Calculated properties

crystal	space group	theory	ΔH_f [eV per atom]
Sr2HfPt4Ga3	No. 115	GGA-PBEsol	-0.85